First-principles data

GaAl3O6 (space group R-3) was studied in r²SCAN, where its crystallographic density Dx equals 4.66 g/cm3, its energy above the lowest-energy combination of other phases equals 13 meV atom⁻¹ and its cohesive energy Ec equals 6.06 eV atom⁻¹.